DFT results

With LDA, we obtain for Ruddlesden-Popper Sr4Zr3O10 (stress-free, space group P21/c, the ideal Ruddlesden-Popper cell's axes a ≤ b) (remark: this method missed its lab check; the Ruddlesden-Popper cell can't hold tilts that may lower it) an a-axis lattice constant of 4.065 angstrom, a lattice constant b of 4.065 angstrom, a lattice parameter c of 28.714 angstrom and a volume per f.u. of 237.26 Å^3.